First-principles data

ωB97M-V//r2SCAN+rVV10 predicts that the reaction [C2H3O2]* + Zr(NMe2)4 → NMe2* + [C2H3O2]Zr(NMe2)3 (Zr(NMe2)4 = tetrakis(dimethylamido)zirconium) at a full inhibitor layer of acetic acid (bound by AcOH + OH* → C2H3O2* + H2O; 3.4 per nm²) on amorphous SiO2 with 4.1 OH per nm² (1.45 nm² cell) (remark: not checked against measurements; from a constrained structure, not a true saddle; one patch of a glass that a learned potential made; the slab has a lower form) has a transition-state energy (relative to the separated reactants) of -1.05 eV and an activation barrier (from the adsorbed state) of 0.13 eV.